Crystal	Symmetry	Functional	Shear modulus of elasticity [GPa]	Young's modulus [GPa]	Poisson coefficient	Density [g/cm^3]	Bulk modulus [GPa]	Universal anisotropic index
Ta4BTe5	C2/m	r2SCAN	43.5	103	0.19	9.86	50.9	0.50
BaCuRhZn	R3m	r2SCAN	23.0	61.3	0.33	6.79	59.1	2.5
Al3Ir2Sr	Cmcm	r2SCAN	52.1	135	0.30	8.07	105	1.2
HfIn2Ni2Pd2Zr	P-4m2	r2SCAN	45.1	123	0.37	10.4	155	1.1
Na2Re3S6	C2/c	r2SCAN	23.6	59.2	0.25	5.96	39.9	0.65
HO3PSn	Cc	r2SCAN+rVV10	20.0	46.1	0.15	3.94	17.7	1.3
Ba7Ca2Mn3O20V2	R-3m	r2SCAN+U	47.9	123	0.29	5.33	95.2	0.28
Ti2IrTe6	C2/m	r2SCAN+rVV10	17.0	43.1	0.27	7.17	28.1	2.1
BiCa3Mn4O12	Pm	r2SCAN+U	86.7	224	0.29	5.71	179	0.22
Ca2InPt2	C2/c	r2SCAN	31.7	83.5	0.32	8.58	76.1	0.24
FeGe4La2Zn2	I4/mmm	r2SCAN	42.4	108	0.27	7.00	78.4	0.08
NbNiSe3	P21/m	r2SCAN+rVV10	22.5	56.1	0.25	6.02	30.4	2.7